Computed values

| compound | space group | system | method | remark | result |
|---|---|---|---|---|---|
| Li3PO4 | P-43m | - | PBEsol | - | lowest q = 0 optical phonon frequency ν_opt (minus sign if imaginary) 193.4 cm⁻¹ |
| Mg4ZnS3Se2 | R3m | - | HSE06 | - | calculated minimum direct band gap 3.261 eV |
| Cd3S2Se | Cmc21 | - | PBEsol | doubtful | avg. NN distance r_NN 2.540 angstrom; unit-cell parameter a 12.55 angstrom; b-axis length 7.243 angstrom |
| ZrAuIn2 | P4/mmm | - | PET-OMat-S (machine-learned potential) | - | volume 21.0 Å3/atom |
| Ta4GaGeC2 | P-6m2 | - | r2SCAN+D3(BJ)-ATM+SOC | - | volume 14.0 Å3/atom |
| BaAuSn | P-6m2 | - | PBEsol | - | unit-cell parameter a 4.858 angstrom; length of lattice vector c 4.321 angstrom; ρ 8.518 g/cc; avg. NN distance r_NN 3.050 angstrom |
| PbNi2O4 | #227 | - | PBEsol+U | - | volume 11.4 Å3/atom |
| InZnAuBa | #160 | - | PET-OMAD-S (machine-learned potential) | - | polycrystalline shear modulus in the Voigt-Reuss-Hill approximation 15.19 GPa; aggregate Young's modulus Y (VRH) 40.95 GPa; elastic stiffness coefficient c11 83.35 GPa; elastic stiffness coefficient c12 50.12 GPa; elastic stiffness coefficient c13 28.57 GPa; elastic stiffness coefficient c33 49.46 GPa |
| GaCuPdBa | #160 | (0001) plane strained biaxially by +1.5% | r2SCAN | - | strain along the (0001) plane normal -0.694 % |
| ZnIrNb2 | #123 | - | r2SCAN | - | density of states N(E) averaged over approximately E_F ± 0.2 eV 0.742 states/eV per atom; Fermi-surface average of v_F 4.660 10⁵ m/s; direction-averaged Drude plasma frequency 5.915 eV; intraband plasma frequency ω_p (E ∥ ab) 6.502 eV; intraband plasma frequency ω_p (E ∥ c) 4.517 eV; direction-averaged resistivity scaling figure of merit (ρ_0λ) 7.848 10⁻¹⁶ Ω m² |
| LaPd2Cd | R-3m | - | HSE06 | - | lowest q = 0 optical phonon frequency ν_opt (minus sign if imaginary) 72.87 cm⁻¹ |
| Mo2TiNb | #216 | lattice fixed to that of NbWMo2 | PBEsol | - | room-temperature resistivity 11.4 μΩ·cm |
| V5Hf | #164 | - | r2SCAN | - | volume 14.7 Å3/atom |
| Zn2Cd3Se2Te3 | #44 | (010) plane strained biaxially by +2% | PET-OMat-S (machine-learned potential) | without LO-TO splitting | maximum zone-center phonon frequency (no LO-TO splitting) 184 cm⁻¹ |
| B2CS | #122 | - | PBEsol | - | m_h* (harmonic average over directions) 0.332 m₀; polycrystalline shear modulus in the Voigt-Reuss-Hill approximation 218.0 GPa; aggregate Young's modulus Y (VRH) 492.7 GPa; elastic stiffness coefficient c11 461.2 GPa; elastic stiffness coefficient c12 83.46 GPa |
| ZnMgO2 | #123 | - | PBEsol on HSE06 bands+SOC | doubtful | μ_n (directional avg., T = 300 K) 318.4 cm²/(V s); mobility of electrons within the basal plane at T = 300 K 319.0 cm²/(V s); 300 K electron mobility along the crystallographic c-axis 317.1 cm²/(V s) |
| BiIrSr2O6 | #2 | - | HSE06 | not the ground state | largest single-site spin moment (m_max) 1.039 Bohr magnetons |
| SrBaSbI | #160 | - | PBEsol | - | electron band mass 0.42 m₀ |
| Sc2PbS4 | #166 | - | r2SCAN+rVV10 | without LO-TO splitting | maximum zone-center phonon frequency (no LO-TO splitting) 350 cm⁻¹ |
| InNa2SbI6 | #146 | - | HSE06 | - | ΔH_f -0.88 eV/atom |
| Mg4Na2Cs2Sb3As | #107 | - | r2SCAN+rVV10 | doubtful: it includes the strain energy of another functional's geometry | ΔH_f -0.67 eV/atom |
| La4Ba2SO7 | #160 | (0001) plane strained biaxially by +4.5% | PET-OMAD-S+D3(BJ) (machine-learned potential) | - | volume 21.3 Å3/atom |
| Sr2CaS3 | P-3m1 | - | r2SCAN | - | unit-cell parameter a 4.191 angstrom; length of lattice vector c 10.28 angstrom; ρ 3.309 g/cc; avg. NN distance r_NN 2.948 angstrom; average distance from Sr to its 6 nearest neighbors 2.999 angstrom |
| GaInAg2F6 | #12 | - | PBEsol | - | volume 13.6 Å3/atom |
| In4PN2Sb | P-4m2 | - | r2SCAN | - | density of states N(E) averaged over approximately E_F ± 0.2 eV 0.233 states/eV per atom |
| CoPt3Si8 | Cmmm | - | r2SCAN+SOC | - | density of states N(E) averaged over approximately E_F ± 0.4 eV 0.156 states/eV per atom |
| CuNiTiSi2 | #119 | - | r2SCAN | - | density of states N(E) averaged over approximately E_F ± 0.2 eV 0.364 states/eV per atom; direction-averaged Drude plasma frequency 4.112 eV; intraband plasma frequency ω_p (E ∥ ab) 4.140 eV; intraband plasma frequency ω_p (E ∥ c) 4.056 eV; direction-averaged resistivity scaling figure of merit (ρ_0λ) 13.65 10⁻¹⁶ Ω m²; ρλ perpendicular to the c-axis 13.46 10⁻¹⁶ Ω m² |
| Ta5Sc | #65 | lattice fixed to that of ScMo5 | PBEsol | - | density of states N(E) averaged over approximately E_F ± 0.2 eV 1.356 states/eV per atom; direction-averaged Drude plasma frequency 6.588 eV; direction-averaged resistivity scaling figure of merit (ρ_0λ) 5.485 10⁻¹⁶ Ω m² |
| LaRh2AsP | I4mm | - | HSE06 | - | density of states N(E) averaged over approximately E_F ± 0.2 eV 0.614 states/eV per atom |
| ZrHfCa2Ge2O10 | #2 | - | LDA | doubtful: it includes the strain energy of another functional's geometry | ΔE_mix vs. C2/c CaHfGeO5 and C2/c CaZrGeO5 -4.428 meV per atom |
| Hg7Se6Te | #160 | under 0.5 GPa pressure | r2SCAN | - | volume 30.1 Å3/atom |
| Zn2Hg2CdSe5 | #160 | - | PBEsol | - | ΔH_f -0.44 eV/atom |